Computed values

According to DFT (PBE), orthorhombic ordered Sn0.75Si0.25O2 (Cmmm, #65) has a formation energy from the elements of -1.81 eV per atom. According to DFT (PBEsol), tetragonal Ba2TiSnO6 (P4/mmm, #123) (remark: doubtful: it includes the strain energy of another functional's geometry) has a formation energy from the elements of -2.73 eV per atom. At the rev-vdW-DF2 level, monoclinic CdSnO2 (P21/m, #11) shows a formation energy from the elements of -1.22 eV per atom. At the SevenNet-l3i5 (machine-learned potential) level, tetragonal CaRuO2Se (P4/mmm, #123) shows a formation energy from the elements of -1.14 eV per atom. According to DFT (PBEsol), tetragonal AlVSe4 (I-4, #82) has a formation energy from the elements of -0.50 eV per atom. At the DFT-LDA level, tetragonal RbCdScN2 (P-4m2, #115) shows a formation energy from the elements of -0.60 eV per atom. According to r2SCAN+D3(BJ), hexagonal AuGaSSe (P-6m2, #187) (remark: doubtful: it includes the strain energy of another functional's geometry) has a formation energy from the elements of -0.16 eV per atom. According to DFT (PBE), SnSi2 (P-3m1) has a formation energy from the elements of 0.20 eV per atom. At the PW91 level, tetragonal bismuth tantalate (I41/a, #88) shows a formation energy from the elements of -2.34 eV per atom. At the DFT (PBE) level, tetragonal BaCuIrAs2 (I-4m2, #119) shows a formation energy from the elements of -0.49 eV per atom. At the DFT (PBEsol) level, monoclinic lithium niobate (C2/m, #12) shows a formation energy from the elements of -2.63 eV per atom. In the lab, LiNbO3 (R3c) shows a formation enthalpy of -1338 kJ/mol, or -2.774 eV/atom. At the PET-OMat-S (machine-learned potential) level, orthorhombic Li3TaSe2Te2 (Cmm2, #35) shows a formation energy from the elements of -0.87 eV per atom.